{"formula": "ScNb₂Ni₉", "sg": "P4/mmm, #123", "xc": "r2SCAN", "nearest-neighbour Nb–Ni distance [Å]": 2.53, "d_NN(Ni–Ni) [Å]": 2.56, "nearest-neighbour Sc–Ni distance [Å]": 2.58}
{"formula": "ScHfCuGa", "sg": "F4̄3m, #216", "xc": "r2SCAN", "nearest-neighbour Hf–Cu distance [Å]": 2.84, "nearest-neighbour Sc–Cu distance [Å]": 2.84, "nearest-neighbour Sc–Ga distance [Å]": 2.84}
{"formula": "MnGe₂O₆", "sg": "C2/c, #15", "xc": "r²SCAN+U", "nearest-neighbour Ge–O distance [Å]": 1.73, "nearest-neighbour Mn–O distance [Å]": 1.82}
{"formula": "Y₈Pd₂Ag", "sg": "C2/m, #12", "xc": "r2SCAN", "nearest-neighbour Y–Pd distance [Å]": 2.77, "nearest-neighbour Y–Ag distance [Å]": 3.12}